DFT results

Compound, Case, Method, Remark, Result
F-terminated m-HfO2(-111) (18.3 F nm⁻²), "surface F atom (bonded to 2 Hf; 2.6 Å below the adsorbate-free surface's top heavy atom; one of 3 alike) beside intact adsorbed Sn(NMe2)4, coverage 0.76 × 10¹⁴ cm⁻²", r²SCAN on r²SCAN+rVV10 geometries, "the surface is metastable, as it has a lower form; a bond of the surface opens", Bader charge on F in the ground state -0.75 e; q_Bader(F) with the core hole (hole charge included) -0.01 e; highest minus lowest initial-state F 1s core-level shift (CLS) among like atoms 0.12 eV
clean Ge(100)-p(2×2) with buckled dimers, "band of the rock of CH2 bonded to C and N (mixed with the rock of CH3 bonded to C; the lower in wavenumber of 2 such; 4 modes per cell) at the reacting site after the step Hf(NEtMe)4 → Hf(NEtMe)3* + NEtMe*, in-plane cell area of 1.3 nm²", r²SCAN+rVV10, the product may have lower forms, portion of the band attributable to the stated motion 45 %
Ge (Fd-3m) with Be on 3.12% of the Ge sites (1.4×10²¹ cm⁻³), "periodic array of neutral dopants, at the undoped r2SCAN lattice, no spin-orbit coupling, conduction band edge taken at L", LAK on r²SCAN geometries, the same calculation in HSE06 missed its lab check, "computed hole-induced band gap change in the pristine host (jellium model, equal carrier density) 0.014 eV; optical band gap widening (undoped host, same hole concentration, jellium background) 1.207 eV; optical effective mass of the undoped host with the same number of holes in a jellium background 0.375 m_e; ħω_p (unscreened, undoped host with jellium background, equal hole density) 3.17 eV"
GaN/SiO2 heterostructure formed on the polar surfaces of GaN, Si atom (bonded to 3 O at 1.58 to 1.60 Å and 1 F at 1.68 Å; bonded to the added F; 2.0 Å into the amorphous SiO2 from the interface at the Ga face (0001) of GaN) at an O vacancy with added F (charge 0; spin moment 1 μB; 1.0 Å into the amorphous SiO2 from the interface at the Ga face (0001) of GaN) in a stack, HSE06 ΔSCF, atoms' shifts narrowly missed their lab check; one small model of the interface; the mean of any spin-split line; the frozen core made Si's shifts 12% too large in test molecules, Si 2p BE shift vs. the same atom without the defect 0.94 eV